crystal & symmetry & case & method & remark & result \\
\hline
rhombohedral InGa6As3Sb4 & R3m, rhombohedral & - & PET-OMat-S (machine-learned potential) & - & frequency of the lowest Γ-point optical mode (negative values denote imaginary frequencies) 24.77 cm^-1 \\
orthorhombic Nb3W & Immm, orthorhombic & - & HSE06 & - & frequency of the lowest Γ-point optical mode (negative values denote imaginary frequencies) 144.1 cm^-1 \\
MgInSnSb & P4mm & - & TM & - & cell volume per atom 24.4 Å³/atom \\
monoclinic Cu2CdSnS3Se & Cm, monoclinic & Cm ordered phase, 67% dissimilar pairs & r²SCAN & - & unit-cell parameter a 7.985 Å; length of lattice vector b 7.992 Å; unit-cell parameter c 6.789 Å; volumetric mass density 5.031 g/cm³; average distance from each atom to its closest neighbor 2.368 Å \\
tetragonal Y3ZnGa2 & I4/mmm, tetragonal & - & HSE06 & - & density of states within about 0.4 eV of the Fermi energy 0.414 states/eV per atom \\
monoclinic Te2BiAsCl2 & Cm, monoclinic & - & OFR2 & - & calculated bandgap 0.93 eV \\
monoclinic PbGe5 & P21/m, monoclinic & - & r²SCAN & - & formation enthalpy 0.12 eV atom⁻¹ \\
La2NiAl4Ge2 & I4/mmm & - & r²SCAN & - & cell volume per atom 20.1 Å³/atom \\
orthorhombic Hf3PbO & Cmcm, orthorhombic & ε_biax = -2% in the (010) plane & PET-OMAD-S (machine-learned potential) & - & strain energy per atom 10.10 meV per atom; average in-plane stress (σ_xx + σ_yy)/2 (tensile > 0) -4.413 GPa \\
Hf4MnFe3 & P4/mmm & at 2 GPa & HSE06 & - & cell volume per atom 15.4 Å³/atom \\
orthorhombic UVC2 & Pnma, orthorhombic & [001] axis strained by +2.25%, remaining dimensions unchanged & r²SCAN & - & average distance from each atom to its closest neighbor 2.163 Å; shortest C–neighbor distance in the first coordination shell 2.068 Å; longest C–X distance (X = first-shell neighbor) 2.462 Å \\
hexagonal Ni8PdAu3 & P-6m2, hexagonal & - & PBEsol & - & formation enthalpy 0.21 eV atom⁻¹ \\
hexagonal Li2NbVS4 & P-6m2, hexagonal & - & r²SCAN & doubtful: the gap is so narrow that the bands may be inverted & electron effective mass 0.86 m_e \\
hexagonal RuB (ruthenium monoboride) & P-6m2, hexagonal & uniaxial strain ε = +0.8% along [11-20] & HSE06 & - & density of states within about 0.2 eV of the Fermi energy 0.192 states/eV per atom; mean Fermi velocity ⟨v_F⟩ 9.427 10⁵ m/s \\
monoclinic InSbSTe2 & Cm, monoclinic & - & SCAN & - & density of states within about 0.2 eV of the Fermi energy 0.440 states/eV per atom \\
Ta8Co2AlGa & P422 & -3% biaxial strain in the (001) plane & HISS & - & cell volume per atom 15.5 Å³/atom \\
monoclinic HfZrSe4 & P2/m, monoclinic & fixed ZrTiSe4 cell & r2SCAN+rVV10 & - & average distance from each atom to its closest neighbor 2.650 Å; Hf-site bond length averaged over the 6 nearest neighbours 2.647 Å \\
trigonal Co2NiPd3 & P3m1, trigonal & - & PBEsol & - & magnetic moment 0.88 Bohr magnetons per atom \\
Hf3ZrO8 & Cc & - & PBEsol & - & electron effective mass 0.87 m_e \\
Ru3Co2Ni5 & R-3m & - & PBEsol & - & cell volume per atom 11.4 Å³/atom \\
cubic NbAg3 & Fm-3m, cubic & - & PBEsol & - & formation enthalpy 0.32 eV atom⁻¹ \\
triclinic MgAg2GeTe4 & P1, triclinic & - & PET-OMAD-S (machine-learned potential) & - & cell volume per atom 31.2 Å³/atom \\
monoclinic Pt3AgRu4 & P2/m, monoclinic & - & PBEsol & - & volumetric mass density 15.88 g/cm³; average distance from each atom to its closest neighbor 2.659 Å; unit-cell parameter a 5.455 Å; length of lattice vector b 2.707 Å; unit-cell parameter c 7.771 Å; angle β between the conventional lattice vectors a and c 90.50 deg \\
cubic AuSnSb & F-43m, cubic & - & vdW-DF-cx & - & cell volume per atom 26.5 Å³/atom \\